DFT results

- chalcopyrite CdGeAs2 (space group I-42d): B3LYP (remark: doubtful: the run may have ended in a false, metastable or unconverged electronic or spin state) calculated smallest direct gap 0.175 eV; vs observed: band gap = 0.53 eV (chalcopyrite, 298 K)
- BaNiTe2O8 (space group R-3): PBEsol+DMFT largest lasting moment of a d shell in the paramagnet 1.843 μB, largest instantaneous moment of a d shell 1.891 μB
- CoNi2CuSn4 intermetallic (space group P3m1): r2SCAN meta-GGA energy of formation -0.06 eV/atom
- barium gallium bismuth antimonide Ba6GaBiSb (space group P-6): HSE06 hybrid DFT density of states within about 0.2 eV of the Fermi level 0.782 states/eV per atom
- magnesium zinc phosphide Mg2ZnP2 (space group Ibam): PET-OMat-S (machine-learned potential) energy of formation -0.45 eV/atom
- Cd5PbS3Se3 (space group P3m1): r2SCAN+D3(BJ) hole mass (harmonic mean over directions) 0.459 m_e
- lanthanum cobalt boride LaCo4B (space group P6/mmm), ferromagnetically ordered: DFT (PBEsol) lattice constant a 5.059 Å, lattice constant c 6.733 Å, density 8.577 g/cm³, mean distance to the nearest neighbour 2.248 Å; vs observed: LaCo4B (CeCo4B type, P6/mmm): a = 5.185 Å (298 K)
- CdTiVO4 (space group Cm): MACE-MPA-0 (machine-learned potential) (remark: without LO-TO splitting) top optical phonon 592 cm-1
- Ti2PSe2 (space group R-3m): rev-vdW-DF2 volume 18.9 Å³/atom
- TaCu intermetallic (space group P4/nmm): WC calculated band gap 0.00 eV
- beryllium mercury zinc telluride BeHg2ZnTe4 (space group P-4m2): DFT-LDA (remark: doubtful: the gap is so narrow that the bands may be inverted) hole mass (harmonic mean over directions) 0.064 m_e
- hafnium tungsten silicide HfWSi (space group P-62m): optPBE-vdW density of states within about 0.2 eV of the Fermi level 0.998 states/eV per atom